DFT results

Within HSE06-D3(BJ)//r²SCAN+rVV10, dicarbonyl(cyclopentadienyl)cobalt adsorbed on amorphous SiO2 with 4.1 OH per nm² (1.45 nm² cell) (remark: not checked against measurements; one patch of a glass that a learned potential made; the slab has a lower form) is found to have a ΔE_ads for the molecularly adsorbed state (negative = stable) of -0.95 eV. Within scalar-relativistic r²SCAN, an isolated pair of neutral Be and B atoms (lowest electronic state found, the interaction energy over the bare nuclei's repulsion) (remark: not checked against measurements) is found to have a φ(r = 0.05 Å) of 0.754, a φ(r = 0.07 Å) of 0.682, a φ(r = 0.1 Å) of 0.598, a φ(r = 0.125 Å) of 0.540, a φ(r = 0.15 Å) of 0.491 and a φ(r = 0.2 Å) of 0.406.